Q: What does r2SCAN+rVV10 shifted to the HSE06 gap give for C4H17B11 in P21/m?
A: The refractive index at 589 nm for light polarized at 5° to a is 1.80, the refractive index along the b axis at 589 nm is 1.84 and the principal refractive index at 589 nm (axis nearly normal to the ab plane) is 1.88.

Task: estimate the r2SCAN result for tetragonal Zr3Mn2Ni in P4/mmm, no. 123.
Answer: magnetization M 0.0 μB per atom

Task: estimate the r2SCAN+rVV10 result for rhombohedral BaZr4Te8 in R-3m, no. 166.
Answer: imaginary part of the dielectric constant due to interband transitions at 0.5 eV 1.4, imaginary part of the dielectric constant due to interband transitions at 0.75 eV 2.8, imaginary part of the dielectric constant due to interband transitions at 1 eV 7.4, imaginary part of the dielectric constant due to interband transitions at 1.25 eV 8.0, imaginary part of the dielectric constant due to interband transitions at 1.5 eV 11 and imaginary part of the dielectric constant due to interband transitions at 2 eV 4.1

Task: estimate the r2SCAN+U+rVV10 result for triclinic Cr(NH3)2HP2O7·3H2O in P-1, no. 2.
Answer: ΔE_hull 25 meV/atom and theoretical density 2.15 g cm⁻³

Q: What does r2SCAN give for monoclinic Sc3CoSi3 in C2/m, no. 12?
A: The d ln M/d ln V is 3.79 and the bulk modulus −V(∂P/∂V) is 117 GPa.

Q: What does r2SCAN shifted to the HSE06 gap give for triclinic Sr2Ru3O10 in P-1, no. 2?
A: The zero-frequency electronic refractive index is 3.22, the electronic dielectric constant is 10.4, the RI at 589 nm is 3.42, the birefringence Δn at long wavelengths is 0.342, the double refraction for 589 nm light is 0.330 and the photon energy hν at the 1 per micron onset of direct absorption is 1.23 eV.

Task: estimate the r2SCAN result for monoclinic SrMgP3O2N5 in P21/c, no. 14.
Answer: electron band mass 0.69 m_e

Task: estimate the r2SCAN result for orthorhombic La6ScAg5 in Cmmm, no. 65.
Answer: formation energy from the elements -0.2 eV atom⁻¹

Q: What does r2SCAN give for tetragonal TaNi15Zn4 in P4/mmm, no. 123?
A: The first-neighbor distance r(Ni–Zn) is 2.48 Å, the nearest-neighbour Ni–Ni distance is 2.49 Å and the first-neighbor distance r(Ta–Ni) is 2.52 Å.

Task: estimate the r2SCAN+rVV10 result for monoclinic SrAg3Sb2 in C2/m, no. 12.
Answer: EFG Vzz (Sr) 0.22 ×10²¹ V/m², asymmetry parameter η of the Sr EFG tensor 0.23, modulus of the strontium nuclear quadrupole coupling e²Qq/h 1.61 MHz and highest Sr NQR frequency 0.267 MHz

Task: estimate the r2SCAN result for Pd5ZnAl6 in P2/m (remark: metallic, and in good metals electrons carry most of the heat).
Answer: ratio of bulk modulus to shear modulus 3.13, longitudinal speed of sound 5.52 km s⁻¹, shear sound velocity 2.61 km s⁻¹, Debye sound velocity vD 2.94 km s⁻¹, T_Debye 361 K and minimum lattice contribution to the thermal conductivity 1.0 W/(m K)

Task: estimate the r2SCAN result for orthorhombic HfPdGa2 in Pnma, no. 62.
Answer: D(EF) 0.15 per eV per atom